r2SCAN on HSE06 geometries gives osmium substituting for magnesium in MgO (charge -1, spin 1/2, about D4h symmetry, nucleus: O with 5 Mg at 1.90 to 2.07 Å and 1 Os at 2.43 Å, 2.43 Å from the atom with the most spin, mean of 2 alike) a ¹⁷O NQCC of -0.37 MHz and a N↑ − N↓ in the atom's Voronoi cell of 0.123 electrons.
RPBE on r2SCAN geometries gives vacancy-assisted palladium migration in hexagonal WC in P-6m2 (on C's site, paired with a vacancy of C) (remark: not checked against measurements; the host rearranges differently round the pair and the lone vacancy) an impurity–vacancy binding energy (positive if attractive) of 0.73 eV.
RPBE//r2SCAN+rVV10 gives the etch step (*Si)SiCl3 + *Ge-Cl → *Si-*Ge + SiCl4(g), where the two that stay were already bonded before the step (SiCl4 leaving, with a neighbour's Cl; once the site has reacted with 2 Cl2) on (100) surface of Si0.5Ge0.5 in the 2×1 reconstruction with one Cl at each end of every dimer (at the Si that starts bonded to Cl at 2.05, Cl at 2.05, Cl at 2.06 and Si at 2.46 Å, whose 2.46 Å bond breaks, 1.22 nm² cell) (remark: not checked against measurements; includes the strain of a crowded layer; may include the relief of strain in an etched pit; one random arrangement of the alloy) an energy change to the adsorbed products prior to desorption of -1.88 eV.
r2SCAN-D4/SMD//B3LYP-D4 gives the rupture of the Si–Si bond in Si(SiH3)3-SiH3 (a cluster representing silicon) on acid hydrolysis with H3O⁺ in aqueous medium (3 further explicit waters, etchant at 1 mol/L, dissociative path) (remark: this method missed its lab check; the change with temperature is unreliable; probably too high, as the hydronium must stay beside the bond) a per-bond log10 TST rate (rate in s⁻¹) for 1 M etchant at T = 80 °C of -18.4 and a per-bond log10 TST rate (rate in s⁻¹) for 1 M etchant at T = 160 °C of -14.2.
r2SCAN meta-GGA predicts that amorphous indium tungsten oxide (In:W = 5:1 in atomic ratio) with interstitial hydrogen (165-atom sample no. 5) (remark: a learned potential made the glass; not checked against measurements) has an arithmetic mean of the energies at all O sites, relative to the lowest-energy form found, at charge +1 of 0.62 eV and a σE over all O sites, q = +1 of 0.33 eV.
HSE06 on r2SCAN geometries predicts that an In atom (bonded to 6 O at 2.04 to 2.46 Å) in amorphous In-Ga oxide (In:Ga = 1:5) (defect-free, quenched sample 4) (remark: such values missed their lab check, which had only other elements; a learned potential made the glass) has a ¹¹⁵In quadrupole coupling C_Q (eQV_zz/h) of -294 MHz.
optB86b-vdW on r2SCAN geometries predicts that bismuth substituting for aluminum in hexagonal Ta2AlC in P63/mmc (remark: not checked against measurements; may not be converged with the cell's size) has a defect formation energy of dissolved Bi, chemical potentials fixed by bulk Bi and bulk Al of 1.93 eV.
r2SCAN+rVV10 on rescaled PBEsol geometries gives a kink in the [1-11]-oriented step on the (110) surface of cubic W in Im-3m (unreconstructed, from the vicinal (17 14 -5) and (15 10 -3) surfaces with kinks 11.8 and 10.0 Å apart and terraces 9.2 and 8.8 Å wide, mean of its two sorts of kink) (remark: this method missed its lab check) an E_kink of 478 meV, an inverse linear density of thermal kinks estimated at 25 °C with no kink–kink interaction of 1.6e+07 nm, an inverse linear density of thermal kinks estimated at 200 °C with no kink–kink interaction of 17000 nm and an inverse linear density of thermal kinks estimated at 400 °C with no kink–kink interaction of 520 nm.
r2SCAN+rVV10 gives titanium substituting for aluminum in tetragonal ordered Ga0.5Al0.5Sb in P-4m2 (an ordered alloy) a shortest Ti–Sb bond length, q = +1 of 2.68 angstrom, a distance of the Ti atom from the lattice site, charge +1 of 0.04 angstrom, a shortest Ti–Sb bond length, q = 0 of 2.71 angstrom, a distance of the Ti atom from the lattice site, charge 0 of 0.04 angstrom, a shortest Ti–Sb bond length, q = -1 of 2.72 angstrom and a distance of the Ti atom from the lattice site, charge -1 of 0.02 angstrom.
r2SCAN meta-GGA predicts that iridium substituting for zinc in cubic ordered Mg0.125Zn0.875Se in F-43m (an ordered alloy, on the 4b site with 4 Se neighbours at a mean 2.47 Å) (remark: the spin is unsure) has a N_unpaired (q = +2) of 1, a N_unpaired (q = +1) of 2, a N_unpaired (q = 0) of 3, a N_unpaired (q = -1) of 2, an Ir local moment for q = +2 (PAW sphere) of 0.55 μB and an Ir local moment for q = +1 (PAW sphere) of 1.15 μB.
r2SCAN meta-GGA gives Zr substituting for Ta in amorphous Ta39Al14N47 (mean over sites) (remark: not checked against measurements; a learned potential made the glass; sites were chosen for an easy hop of the host's atom) a binding energy to a neighboring Ta vacancy (positive = attractive) of 0.13 eV, an Em into a neighbouring V_Ta of 1.06 eV and a vacancy-hop activation energy relative to Ta self-diffusion (migration barrier difference minus binding energy) of -0.54 eV.
HSE06 hybrid DFT predicts that Al replacing Si near the interface of SiO2 on the polar Al0.25Ga0.75N surfaces (5.7 Å into the amorphous SiO2 from interface 2, the N face, (000-1), of Al0.25Ga0.75N against SiO2, at a site bonded to 4 O) (remark: one site in one model; this method missed its lab check) has an isotropic 17O hyperfine parameter at the most spin-polarized atom in charge state +2 of -52.1 MHz.
r2SCAN meta-GGA predicts that technetium substituting for tin in tetragonal rutile SnO2 (net spin 1 μB at charge +2 and 2 μB at charge +1) (remark: such barriers missed their lab check, and real ones can be far lower) has a classical electron-capture energy barrier from the crossing of the configuration-coordinate curves, initial charge +2 of 0.22 eV, a Marcus barrier height for electron trapping at the defect with charge +2 of 0.24 eV, a hole capture barrier Eb (classical, CCD, initial charge state q = +1) of 0.04 eV and a Marcus barrier for hole capture in charge state +1 of 0.04 eV.
optB88-vdW//rev-vdW-DF2 gives the reaction Pt(CH3)2(CO)2* → Pt(CH2)(CH3)(CO)2* + H* on Si-terminated PtSi(011) (axes b < a < c) precovered with 15.8 Si per nm² (1.58 nm² cell) (remark: the same calculation in rev-vdW-DF2 missed its lab check on clean surfaces' barriers; the surface itself rearranges; the search may have missed a lower arrangement of the layer; a lower path, on which other bonds change too, may exist; it binds differently on the clean surface) a change in transition-state energy from the clean surface, with both energies relative to the gas of 0.88 eV.
r2SCAN on HSE06 geometries gives Ca on Al's site next to Si on Al's site in α-Al2O3 in R-3c (charge -1, spin 1/2, about C1 symmetry, nucleus: Al with 6 O at 1.83 to 2.02 Å, 3.43 Å from the atom with the most spin) (remark: this charge is never the stable one; the isotropic part lacks core polarization) a ²⁷Al Fermi contact coupling A_iso of 30.3 MHz and a ²⁷Al anisotropic hyperfine constant b (A∥ = a + 2b) of 1.50 MHz.
DD-PBE0 on HSE06 geometries predicts that a pair made of hafnium substituting for aluminum and titanium substituting for aluminum in AlN (charge +1, spin 1/2, about Cs symmetry, nucleus: Ti with 4 N at 1.94 to 2.08 Å, part of the defect and with the most spin) (remark: transition-metal guests' couplings missed their lab check; much of the isotropic part may be the PAW potential's error; the orbital term is left out, and may be large) has an isotropic hyperfine parameter a for ⁴⁷Ti of 35.8 MHz.
LAK ΔSCF on r2SCAN geometries predicts that a Ga atom (with a share of the trapped electrons; neighbours O at 1.87, 1.91 and 1.94 Å; nearest metal Zn at 2.46 Å; 1.51 Å from the defect) at an O vacancy with one H 2.1 Å away (charge -1; as H on metal; the missing O was bonded to 1 Ga and 3 Zn; the metals nearest to the vacant site are Ga at 1.5 Å, Zn at 1.7 Å, Zn at 1.8 Å, Zn at 2.0 Å and Zn at 3.3 Å) in amorphous InGaZnO_x (In/Ga/Zn molar ratio 1/1/2) (remark: not checked against measurements; a learned potential made the glass; it may ionize in a larger cell; metals trap two of the electrons, and in HSE06 such forms are almost never as stable as charge +1; without the cell's charged background, about 0.2 eV higher per unit of positive charge) has a gallium 2p core-level binding energy minus its mean value in the film without defects of -0.66 eV.
DD-r2SCAN + one-dimensional multiphonon theory with HSE06 coupling gives a pair made of a vacancy on the indium sublattice and fluorine in an interstitial position in cubic In2O3 (on the In site with 6 O neighbours at a mean 2.19 Å, net spin 2 μB at charge 0 and 1 μB at charge -1) (remark: the same atoms are lower as another defect; one charge is never the lowest (negative U); the host also self-traps holes; from an extrapolated curve; other routes probably dominate; such values missed their lab check badly, and real capture can be far faster) a σp(T = 300 K) for direct multiphonon capture of a hole at a defect of charge -1 of 2.9e-17 cm².
RPBE//r2SCAN+rVV10 predicts that the reaction MoCl5 → MoCl4* + Cl* (dissociative adsorption) on adsorbate-free Cu(100) (1.01 nm² cell) (remark: not checked against measurements) has an E_ads before reaction (negative = bound) of -1.50 eV and a ΔE_rxn from the separated reactants to the product of -1.61 eV.
PBE0-D3(BJ)//ωB97X-D3(BJ) predicts that the gas-phase protolysis BBr3 + H2O2 → BBr2OOH + HBr (remark: the same calculation in ωB97M-V missed its lab check on activation energies) has an activation enthalpy ΔH‡ at 298 K for the singlet pathway from isolated reactants of 28.5 kJ mol⁻¹.
harmonic transition-state theory on rev-vdW-DF2 predicts that the reaction SiH2Cl2* → SiHCl2* + H* on Si-terminated tetragonal WSi2(112) precovered with 18.5 W per nm² (1.24 nm² cell) (remark: this method missed its lab check on clean surfaces' barriers; the surface itself rearranges; an adsorbed state may be short-lived; it may split as it lands; the layer is metastable; only an estimate, as no saddle converged; may be too fast, as any rise to the separated fragments isn't counted; a reactant or product has no intact minimum; further bonds break past the saddle) has a log10 of the forward rate constant in s⁻¹ at 200 °C of 13.0, a log10 of the forward rate constant in s⁻¹ at 300 °C of 13.0 and a log10 of the forward rate constant in s⁻¹ at 400 °C of 13.1.
r2SCAN meta-GGA predicts that a pair made of fluorine substituting for oxygen and a vacancy on the oxygen sublattice in quartz-type GeO2 (charge +1) (remark: such values missed their lab check) has an initial-state chemical shift of the oxygen 1s binding energy for one atom 4.4 Å from the centre of the defect, referenced to the perfect lattice of 0.51 eV, an initial-state chemical shift of the germanium 2p binding energy for one atom 4.4 Å from the centre of the defect, referenced to the perfect lattice of 1.13 eV, an initial-state O 1s BE shift vs. pristine bulk (one atom at 4.5 Å from the defect center, lower-valued of 2 distinct environments there) of 0.41 eV, an O 1s BE shift vs. defect-free bulk in the initial-state approximation (single atom 4.5 Å from the defect centre, higher-valued of 2 environments at this distance) of 0.52 eV, an initial-state chemical shift of the germanium 2p binding energy for one atom 4.5 Å from the centre of the defect, referenced to the perfect lattice of 1.06 eV and an initial-state chemical shift of the oxygen 1s binding energy for one atom 5.2 Å from the centre of the defect, referenced to the perfect lattice of 0.82 eV.
r2SCAN ΔSCF on r2SCAN+rVV10 geometries predicts that a C atom (bonded to 2 H, N and C; C-N 1.49 Å, C-C 1.52 Å; one of 2 alike) of intact adsorbed Zr(NEtMe)4 on p(2×2) asymmetric-dimer reconstruction of clean Si(100) (coverage 0.42 per nm²) (remark: not checked against measurements; partly dissociated, with a bond stretched by over 18%) has a C 1s binding energy shift relative to the C bonded to 2 H, N and C in Zr(NEtMe)4 vapor of 0.11 eV, an initial-state part of the C 1s shift (relative to C bonded to 2 H, N and C in gaseous Zr(NEtMe)4) of 1.73 eV and a final-state (screening) part of the C 1s shift (relative to C bonded to 2 H, N and C in gaseous Zr(NEtMe)4) of -1.62 eV.
LAK on r2SCAN geometries predicts that an O atom (bonded to 3 Ga; 2.83 Å from the defect) at an O vacancy holding one H (charge -1; as H on metal; the missing O was bonded to 2 Ga and 1 Zn; nearest metals Ga at 1.5 Å, Ga at 1.7 Å, Zn at 2.3 Å, Ga at 3.2 Å and Ga at 3.3 Å) in amorphous InGaZnO_x (In/Ga/Zn molar ratio 1/3/2) (remark: such values missed their lab check; a learned potential made the glass; metals trap two of the electrons, and in HSE06 such forms are almost never as stable as charge +1) has a C_Q(¹⁷O) of 5.24 MHz.
HSE06-D3(BJ)//r2SCAN+rVV10 predicts that the etch step (*Ge)2(*GeH)Ge(OCH3) + HCl(g) → (*Ge)2GeCl(OCH3) + *GeH2 (HCl breaking the Ge-Ge dimer bond) on (100) germanium with a 2×1 dimer reconstruction and every dimer atom singly H-terminated (1.28 nm² cell) (remark: not checked against measurements; a proton is already shared or passed in the adsorbed state) has an adsorption energy E_ads before reaction (negative = exothermic) of -0.52 eV.
RPBE gives Ag diffusion along the coincidence interface of Cu(111) with Al-terminated α-Al2O3(0001) (matched at 13:4 surface cells, rotated by 13.9°, Al2O3 strained by -4.2% and -4.2%) (remark: the same calculation in r2SCAN missed its lab check; an idealized interface; the cell's two interfaces act on each other across the thin layer) an energy difference between substitutional Ag and the most stable state of Ag there of 0.00 eV.
r2SCAN meta-GGA gives iridium substituting for gallium in GaP (in its lowest form at each charge) (remark: not checked against measurements) a V_rel (q = +1, EF = VBM) of -2.5 Å³, a relaxation volume in charge state +1 with the Fermi level at the conduction band minimum of -5.6 Å³, a lower bound over defect orientations of the formation energy change per unit tensile biaxial strain in the (001) plane, charge +1, Fermi level at VBM of -20 meV/%, a max. slope of formation energy vs. (001) biaxial tensile strain across orientational variants of the defect, q = +1, EF = VBM of 34 meV/%, a lowest slope of formation energy vs. tensile strain among defect orientations, uniaxial stress along [110], charge +1, Fermi level at the valence band maximum of -42 meV/% and a formation energy change per unit tensile strain under [110] uniaxial stress, highest value over orientations, q = +1, EF at the valence band maximum of 22 meV/%.
r2SCAN+rVV10 predicts that the reaction Hf-O + HBr → Hf-Br + H-O of one molecule with one Hf-O bond in amorphous Hf2Si2O5N2 (lowest found in a search over such bonds) (remark: barely checked against measurements; a learned potential made the glass; probably about 0.2 eV too low, to judge by coupled cluster on molecules; the search is unsure in glasses with a metal; the molecule may have easier ways to react; the attacked bond doesn't fully break) has a barrier height ΔE‡ relative to the infinitely separated molecule and glass of 0.55 eV.
r2SCAN+rVV10 on rev-vdW-DF2 geometries gives an ordered monolayer of the thiol C6H6S (R-SH → RS* + ½ H2, R = phenyl) on bare Ir(111) substrate (5.24 molecules per nm², 2 per cell) (remark: this kind of calculation missed its lab check; such changes were mostly too negative) a change in work function after coating (Δφ) of -2.65 eV.
HSE06 hybrid DFT gives gold substituting for tantalum in ferroelectric LiTaO3 in R3c (remark: a charge may not be stable) a zero-phonon line for electron capture in charge state -1 of 2.76 eV, a relaxation energy E_rel (electron capture, initial charge -1) of 1.24 eV, a mean energy of the phonons coupled to electron capture by a center of charge -1 of 79 meV, a lower-bound estimate of the Huang–Rhys parameter S for electron trapping in charge state -1 of 15.8, a classical energy barrier to non-radiative electron capture by the defect in charge state -1 of 0.47 eV and a PL band maximum ħω_max for radiative capture of a CBM electron in charge state -1 of 1.52 eV.
CCSD(T) with measured sublimation enthalpies and rev-vdW-DF2's formation energy of the solid gives the reaction MoO2Cl2(g) + 10 SiH2Cl2(g) → MoSi2(s) + 5 SiHCl3(g) + SiCl2(g) + 2 SiO(g) + 5 H2(g) + 5 HCl(g) an enthalpy of reaction at 298 K of 3.56 eV.
r2SCAN meta-GGA gives a Zn atom (bonded to 4 O; to 5 O without the defect; 3.24 Å from the defect) at an O vacancy (charge 0; the missing O was bonded to 1 In and 2 Ga; nearest metals Ga at 1.5 Å, Ga at 1.8 Å, In at 2.9 Å, In at 2.9 Å and Zn at 3.2 Å) in amorphous InGaZnO_x (In/Ga/Zn molar ratio 1/2/1) (remark: not checked against measurements; a learned potential made the glass; with the core hole its sign may differ) a Zn 1s XPS binding energy shift (initial-state approximation) referenced to the mean of all Zn sites in the defect-free film of 0.03 eV and a Zn 1s binding energy shift without final-state effects, relative to the same atom in the absence of the defect of 0.18 eV.